DFT-r2SCAN run on La2YCuO5 (space group P-6m2) finished: calculated band gap = 2.72 eV
r2SCAN+rVV10 run on KInSn4S10 (space group C2/m) finished: magnetization M = 0.00 μB per atom
G₀W₀@r2SCAN, before the exciton run on cascandite (CaScSi3O8(OH)) finished: calculated G₀W₀ quasiparticle gap (excitonic effects neglected) = 8.94 eV
r2SCAN+U+rVV10 run on BiNi2AlO6 (space group P21) finished: density ρ = 6.76 g/cc, signed distance to the hull of all other phases (positive above) = 52 meV atom⁻¹
DFT-PBEsol run on Dy2MgS4 (space group Fd-3m) finished: formation energy = -1.91 eV per atom
DFT-HSE06 run on Rb6Ba2CaI12 (space group R-3) finished: calculated band gap = 4.60 eV
DFT-r2SCAN run on Ba3Mg2In3 (space group Cmcm) finished: calculated band gap = 0.00 eV
DFT-r2SCAN run on ferroelastic lead phosphate finished: shear modulus = 18 GPa, Young's modulus (Y) = 47 GPa
r2SCAN+U run on RuV2O5 (space group Cc) finished: calculated band gap = 0.16 eV
r2SCAN+D4 run on Sb2Po2Se (space group P-3m1) finished: formation energy = -0.13 eV per atom
r2SCAN+U run on ScAl3Mo4O12 (space group R-3) finished: bulk modulus = 214 GPa
DFT-r2SCAN run on Ba3SrMg2Ir2O12 (110) surface (space group Pn-3m) finished: surface energy per unit area = 1.24 J m⁻²